Q: What does HSE06 + Boltzmann transport with a constant mean free path give for CoZr₆As₂ (P6̄2m) (structure optimized with r2SCAN) (remark: the same calculation in r2SCAN missed its lab check; so anisotropic that a polycrystal's value can lie far from the mean)?
A: The Hall carrier concentration nH at 295 K (from the magnitude of the mean RH) is 1.47 ×10²² cm⁻³ and the μ_Hall/ℓ (T = 295 K, MFP ℓ in nm) is 2.61 cm²/Vs.

Task: estimate the r2SCAN + Boltzmann transport with a constant mean free path result for Ga₂Li₃ (R3̄m) (structure optimized with r2SCAN) (remark: this method missed its lab check).
Answer: Hall carrier concentration nH at 295 K (from the magnitude of the mean RH) 1.96 ×10²² cm⁻³ and μ_Hall/ℓ (T = 295 K, MFP ℓ in nm) 2.05 cm²/Vs

Task: estimate the r2SCAN + Boltzmann transport with a constant mean free path result for NaPd3Si2 (Imm2) (r2SCAN structure, axes c < a < b) (remark: this method missed its lab check).
Answer: Hall carrier concentration nH at 295 K (from the magnitude of the mean RH) 1.12 ×10²² cm⁻³ and μ_Hall/ℓ (T = 295 K, MFP ℓ in nm) 1.94 cm²/Vs

Q: What does PBEsol + Boltzmann transport with a constant mean free path give for WC-type NbN (structure optimized with r2SCAN) (remark: the same calculation in r2SCAN missed its lab check)?
A: The Hall carrier concentration nH at 295 K (from the magnitude of the mean RH) is 0.232 ×10²² cm⁻³ and the μ_Hall/ℓ (T = 295 K, MFP ℓ in nm) is 4.46 cm²/Vs.

Task: estimate the r2SCAN + spin-orbit coupling + Boltzmann transport with a constant mean free path result for tetragonal SnP (structure optimized with r2SCAN) (remark: the same calculation in r2SCAN missed its lab check; so anisotropic that a polycrystal's value can lie far from the mean).
Answer: Hall carrier concentration nH at 295 K (from the magnitude of the mean RH) 2.14 ×10²² cm⁻³ and μ_Hall/ℓ (T = 295 K, MFP ℓ in nm) 2.31 cm²/Vs

Task: estimate the LAK + Boltzmann transport with a constant mean free path result for Cu₄Lu₃Ge₄ (Immm) (r2SCAN-optimized geometry with lattice parameters a < b < c) (remark: the same calculation in r2SCAN missed its lab check; so anisotropic that a polycrystal's value can lie far from the mean).
Answer: Hall carrier concentration nH at 295 K (from the magnitude of the mean RH) 0.936 ×10²² cm⁻³ and μ_Hall/ℓ (T = 295 K, MFP ℓ in nm) 2.24 cm²/Vs

Q: What does r2SCAN + spin-orbit coupling + Boltzmann transport with a constant mean free path give for Al2Y (Fd-3m) (r2SCAN structure) (remark: the same calculation in r2SCAN missed its lab check)?
A: The Hall carrier concentration nH at 295 K (from the magnitude of the mean RH) is 2.82 ×10²² cm⁻³ and the μ_Hall/ℓ (T = 295 K, MFP ℓ in nm) is 1.27 cm²/Vs.

Q: What does HSE06 + Boltzmann transport with a constant mean free path give for PtLuSi (Pnma) (after r2SCAN structural relaxation, unit cell with b < a < c) (remark: the same calculation in r2SCAN missed its lab check; so anisotropic that a polycrystal's value can lie far from the mean)?
A: The Hall carrier concentration nH at 295 K (from the magnitude of the mean RH) is 2.13 ×10²² cm⁻³ and the μ_Hall/ℓ (T = 295 K, MFP ℓ in nm) is 1.69 cm²/Vs.

Q: What does HSE06 + Boltzmann transport with a constant mean free path give for Cd₂PtBa (Cmcm) (relaxed using the r2SCAN functional, a the shortest axis and b the longest) (remark: the same calculation in r2SCAN missed its lab check; so anisotropic that a polycrystal's value can lie far from the mean)?
A: The Hall carrier concentration nH at 295 K (from the magnitude of the mean RH) is 4.00 ×10²² cm⁻³ and the μ_Hall/ℓ (T = 295 K, MFP ℓ in nm) is 0.820 cm²/Vs.

Q: What does LAK + Boltzmann transport with a constant mean free path give for Ru₂B₃ (P6₃/mmc) (structure optimized with r2SCAN) (remark: the same calculation in r2SCAN missed its lab check)?
A: The Hall carrier concentration nH at 295 K (from the magnitude of the mean RH) is 2.89 ×10²² cm⁻³ and the μ_Hall/ℓ (T = 295 K, MFP ℓ in nm) is 1.46 cm²/Vs.

Task: estimate the PBEsol + Boltzmann transport with a constant mean free path result for Heusler AlTaNi₂ (structure optimized with r2SCAN) (remark: the same calculation in r2SCAN missed its lab check; the lattice has imaginary phonons at 295 K in one or more functionals).
Answer: Hall carrier concentration nH at 295 K (from the magnitude of the mean RH) 2.25 ×10²² cm⁻³ and μ_Hall/ℓ (T = 295 K, MFP ℓ in nm) 2.31 cm²/Vs

Task: estimate the HSE06 + Boltzmann transport with a constant mean free path result for Rh₂As (Fm3̄m) (structure optimized with r2SCAN) (remark: the same calculation in r2SCAN missed its lab check).
Answer: Hall carrier concentration nH at 295 K (from the magnitude of the mean RH) 2.27 ×10²² cm⁻³ and μ_Hall/ℓ (T = 295 K, MFP ℓ in nm) 2.65 cm²/Vs

Q: What does r2SCAN + Boltzmann transport with a constant mean free path give for Sr3Sn5 (Cmcm) (r2SCAN structure, axes b < a < c) (remark: this method missed its lab check; the bands' parts of the mean Hall coefficient nearly cancel, so unequal scattering could change even its sign)?
A: The Hall carrier concentration nH at 295 K (from the magnitude of the mean RH) is 5.62 ×10²² cm⁻³ and the μ_Hall/ℓ (T = 295 K, MFP ℓ in nm) is 0.340 cm²/Vs.

Task: estimate the PBEsol + Boltzmann transport with a constant mean free path result for AuCu3-type YIn3 (Pm-3m) (r2SCAN structure) (remark: the same calculation in r2SCAN missed its lab check).
Answer: Hall carrier concentration nH at 295 K (from the magnitude of the mean RH) 29.9 ×10²² cm⁻³ and μ_Hall/ℓ (T = 295 K, MFP ℓ in nm) 0.186 cm²/Vs

Q: What does r2SCAN + Boltzmann transport with a constant mean free path give for epsilon1-Cu3Ge (Pmmn) (r2SCAN structure, axes a < c < b) (remark: this method missed its lab check)?
A: The Hall carrier concentration nH at 295 K (from the magnitude of the mean RH) is 4.70 ×10²² cm⁻³ and the μ_Hall/ℓ (T = 295 K, MFP ℓ in nm) is 1.39 cm²/Vs.

Task: estimate the LAK + Boltzmann transport with a constant mean free path result for MgZn2-type Cd₂Ca (structure optimized with r2SCAN) (remark: the same calculation in r2SCAN missed its lab check).
Answer: Hall carrier concentration nH at 295 K (from the magnitude of the mean RH) 0.646 ×10²² cm⁻³ and μ_Hall/ℓ (T = 295 K, MFP ℓ in nm) 5.01 cm²/Vs

Q: What does HSE06 + Boltzmann transport with a constant mean free path give for NaPt3O4 (Pm-3n) (r2SCAN structure) (remark: the same calculation in r2SCAN missed its lab check)?
A: The Hall carrier concentration nH at 295 K (from the magnitude of the mean RH) is 36.2 ×10²² cm⁻³ and the μ_Hall/ℓ (T = 295 K, MFP ℓ in nm) is 0.0749 cm²/Vs.

Q: What does r2SCAN + Boltzmann transport with a constant mean free path give for PdTl₂Se₂ (Pbam) (DFT-r2SCAN optimised structure, c0 < a0 < b0) (remark: this method missed its lab check; without dispersion, so weakly bound layers or chains may lie too far apart; its Fermi surface is small, so slight doping could change this greatly; it has a gap, or nearly one, in some functional, so may be no metal; so anisotropic that a polycrystal's value can lie far from the mean)?
A: The Hall carrier concentration nH at 295 K (from the magnitude of the mean RH) is 0.00929 ×10²² cm⁻³ and the μ_Hall/ℓ (T = 295 K, MFP ℓ in nm) is 9.08 cm²/Vs.

Q: What does r2SCAN + spin-orbit coupling + Boltzmann transport with a constant mean free path give for γ-Nb₄N₃ (structure optimized with r2SCAN) (remark: the same calculation in r2SCAN missed its lab check)?
A: The Hall carrier concentration nH at 295 K (from the magnitude of the mean RH) is 20.0 ×10²² cm⁻³ and the μ_Hall/ℓ (T = 295 K, MFP ℓ in nm) is 0.292 cm²/Vs.

Q: What does PBEsol + Boltzmann transport with a constant mean free path give for SnZr₂C MAX phase (P6₃/mmc) (structure optimized with r2SCAN) (remark: the same calculation in r2SCAN missed its lab check)?
A: The Hall carrier concentration nH at 295 K (from the magnitude of the mean RH) is 3.35 ×10²² cm⁻³ and the μ_Hall/ℓ (T = 295 K, MFP ℓ in nm) is 1.24 cm²/Vs.

Q: What does LAK + Boltzmann transport with a constant mean free path give for IrNaO₃ (Cmcm) (relaxed using the r2SCAN functional, a the shortest axis and b the longest) (remark: the same calculation in r2SCAN missed its lab check; so anisotropic that a polycrystal's value can lie far from the mean; numerically unsure, as it hardly conducts in one direction)?
A: The Hall carrier concentration nH at 295 K (from the magnitude of the mean RH) is 2.44 ×10²² cm⁻³.

Task: estimate the r2SCAN + Boltzmann transport with a constant mean free path result for CaNiGa2 (Cmcm) (r2SCAN structure, axes a < c < b) (remark: this method missed its lab check; the bands' parts of the mean Hall coefficient nearly cancel, so unequal scattering could change even its sign).
Answer: Hall carrier concentration nH at 295 K (from the magnitude of the mean RH) 12.9 ×10²² cm⁻³ and μ_Hall/ℓ (T = 295 K, MFP ℓ in nm) 0.378 cm²/Vs

Task: estimate the LAK + Boltzmann transport with a constant mean free path result for LaAu2 (P6/mmm) (r2SCAN structure) (remark: the same calculation in r2SCAN missed its lab check; the lattice has imaginary phonons at 295 K in one or more functionals).
Answer: Hall carrier concentration nH at 295 K (from the magnitude of the mean RH) 8.28 ×10²² cm⁻³ and μ_Hall/ℓ (T = 295 K, MFP ℓ in nm) 0.626 cm²/Vs

Task: estimate the r2SCAN + Boltzmann transport with a constant mean free path result for delta-Ni₃Ta (relaxed using the r2SCAN functional, a the shortest axis and b the longest) (remark: this method missed its lab check; so anisotropic that a polycrystal's value can lie far from the mean).
Answer: Hall carrier concentration nH at 295 K (from the magnitude of the mean RH) 5.50 ×10²² cm⁻³ and μ_Hall/ℓ (T = 295 K, MFP ℓ in nm) 0.840 cm²/Vs